First-principles data

HfO₂:Ca (Pca2₁, 6.25% cation-site substitution, 3.12% of O sites vacant for charge balance), Hf₃₀Ca₂O₆₂ SQS (one configuration), (001) film strained biaxially by +2%, collective polarization reversal, anions crossing the cation planes, Pbcm-mediated by HSE06 on r2SCAN+rVV10 geometries (remark: not checked against measurements) → switching barrier 185.7 meV per formula unit
wz-AlN with Hf and compensating vacancies on 6.25% and 2.08% of the cation lattice sites, respectively, (0001) thin film, in-plane biaxial strain +2%, one Al₄₄Hf₃N₄₈ quasirandom supercell, homogeneous ferroelectric switching along the path through the planar h-BN-like configuration by r²SCAN (remark: not checked against measurements) → switching barrier 230.7 meV per formula unit, energy of the reversed state relative to the start, with the dopants left in place 1.7 meV per formula unit, spontaneous polarization (half the charge switched along c) 118.6 μC/cm²
wurtzite ZnO with Li on 16.7% of the cation sites and In on 16.7% of the cation sites, stress-free, one quasi-random Zn32Li8In8O48 cell, lowest unconstrained path found for polarization reversal in 48 formula units by HSE06 on r2SCAN+rVV10 geometries (remark: not checked against measurements) → switching barrier 32.5 meV per formula unit
HfO₂:Y (Pca2₁, 6.25% cation-site substitution, 1.56% of O sites vacant for charge balance), film orientation (001), biaxial strain -2%, one Hf₃₀Y₂O₆₃ SQS, switching path: uniform, via tetragonal by r2SCAN+rVV10 (remark: not checked against measurements) → switching barrier 62.5 meV per formula unit, energy of the reversed state relative to the start, with the dopants left in place 20.8 meV per formula unit, spontaneous polarization (half the charge switched along c) 54.4 μC/cm²
ZrO₂:Ba (Pca2₁, 6.25% cation-site substitution, 3.12% of O sites vacant for charge balance), Zr₃₀Ba₂O₆₂ SQS (one configuration), (111) film strained biaxially by +2%, collective polarization reversal, anions crossing the cation planes, Pbcm-mediated by HSE06 on r2SCAN+rVV10 geometries (remark: not checked against measurements; the polar phase is strongly distorted) → switching barrier 154.8 meV per formula unit
wurtzite ZnO with Na on 25% of the cation sites and In on 25% of the cation sites, stress-free, one quasi-random Zn24Na12In12O48 cell, lowest unconstrained path found for polarization reversal in 48 formula units by DFT-LDA (remark: not checked against measurements) → switching barrier 9.1 meV per formula unit
Hf₀.₂₅Zr₀.₇₅O₂:Mg (Pca2₁, 6.25% cation-site substitution, 3.12% of O sites vacant for charge balance), stress-free, single Zr₂₃Hf₇Mg₂O₆₂ special quasirandom structure, lowest-barrier path found without constraints for polarization reversal in 32 formula units by DFT-LDA (remark: not checked against measurements) → switching barrier 13.8 meV per formula unit
HfO₂:Mg (Pca2₁, 6.25% cation-site substitution, 3.12% of O sites vacant for charge balance), (001) epitaxial film, biaxial strain of -2%, alloy modelled by one Hf₃₀Mg₂O₆₂ SQS, spatially uniform switching where the spacer layers turn polar and the polar layers turn into spacers by r²SCAN (remark: not checked against measurements) → switching barrier 70.0 meV per formula unit, energy of the reversed state relative to the start, with the dopants left in place 49.1 meV per formula unit, spontaneous polarization (half the charge switched along c) 49.1 μC/cm²
Mg/Ta co-substituted Pca2₁ Hf₀.₅Zr₀.₅O₂ (Mg on 3.12% of cation sites, Ta on 6.25% of cation sites), σ = 0, one Zr₁₅Hf₁₄Ta₂MgO₆₄ SQS supercell, coherent polarization reversal with polar/spacer layer exchange by r2SCAN+rVV10 (remark: not checked against measurements; another path to the same state is lower) → switching barrier 85.2 meV per formula unit
ZrO₂:Ca (Pca2₁, 6.25% cation-site substitution, 3.12% of O sites vacant for charge balance), (001) film, equibiaxial strain +2%, one SQS realization (Zr₃₀Ca₂O₆₂), lowest unconstrained path found for polarization switching in 32 f.u. by GGA-PBEsol (remark: not checked against measurements; the polar phase is strongly distorted; its saddle is one of uniform reversal) → switching barrier 20.5 meV per formula unit
wurtzite-structure Al₀.₇₅Sc₀.₂₅N containing 8.33 at.% calcium and 8.33 at.% hafnium relative to total cations, fully relaxed, one Al₂₈Sc₁₂Hf₄Ca₄N₄₈ SQS, uniform switching through the layered hexagonal (P6_3/mmc) structure by r²SCAN (remark: not checked against measurements) → switching barrier 89.7 meV per formula unit, energy of the reversed state relative to the start, with the dopants left in place 10.0 meV per formula unit, spontaneous polarization (half the charge switched along c) 102.9 μC/cm²
wurtzite-structure AlN containing 8.33 at.% lithium and 16.7 at.% hafnium relative to total cations, stress-free, single Al₃₆Hf₈Li₄N₄₈ special quasirandom structure, lowest-barrier path found without constraints for polarization reversal in 48 formula units by GGA-PBEsol (remark: not checked against measurements) → switching barrier 64.6 meV per formula unit